gas-phase silylation Pt(CH3)3Cp + SiH4 → Pt(SiH3)(CH3)3 + CpH | transition-state theory with Eckart tunneling on ωB97M-V//ωB97X-D3(BJ) (remark: not checked against measurements) | log10 of the per-collision reaction probability at 100 °C in the high-pressure limit -25.0 | log10 of the per-collision reaction probability at 200 °C in the high-pressure limit -20.9 | log10 of the per-collision reaction probability at 300 °C in the high-pressure limit -18.1 | log10 of the per-collision reaction probability at 400 °C in the high-pressure limit -16.1
monoclinic ZrO2 in P21/c, Cl on O's site next to interstitial O, charge -1, on the O site with 3 Zr at 2.05 to 2.16 Å, atom: O with 3 Zr at 2.12 to 2.19 Å, 4 O at 2.39 to 2.65 Å and 1 Cl at 2.64 Å, part of the defect | HSE06 ΔSCF on r2SCAN geometries (remark: such values missed their lab check) | ΔEB(O 1s) relative to the perfect-crystal O site average -1.14 eV